Simulation summary

Within r2SCAN, tetragonal TiSrN$_{2}$ in P4/nmm (T = 600 K) is found to have a phonon thermal conductivity in the a direction inside one 100 nm grain of 4.7 W/mK, a single-grain lattice thermal conductivity κ$_{l}$ (b axis, 100 nm grain) of 4.7 W/mK and an intragrain lattice thermal conductivity along c for a grain size of 100 nm of 3.6 W/mK.

Within r2SCAN, monoclinic CrAlGa$_{2}$S$_{6}$ in C2/c (T = 300 K) is found to have a phonon thermal conductivity in the a direction inside one 100 nm grain of 2.4 W/mK, a single-grain lattice thermal conductivity κ$_{l}$ (b axis, 100 nm grain) of 2.5 W/mK and an intragrain lattice thermal conductivity along c for a grain size of 100 nm of 3.8 W/mK.

Within r2SCAN, orthorhombic InLiF$_{4}$ in Pbcn (T = 300 K) is found to have a phonon thermal conductivity in the a direction inside one 100 nm grain of 3.5 W/mK, a single-grain lattice thermal conductivity κ$_{l}$ (b axis, 100 nm grain) of 1.5 W/mK and an intragrain lattice thermal conductivity along c for a grain size of 100 nm of 3.0 W/mK.

Al2O3 in Pna21 (at 600 K) was studied in r2SCAN, where its phonon thermal conductivity in the a direction inside one 100 nm grain equals 5.4 W/mK, its single-grain lattice thermal conductivity κ$_{l}$ (b axis, 100 nm grain) equals 4.2 W/mK and its intragrain lattice thermal conductivity along c for a grain size of 100 nm equals 3.8 W/mK.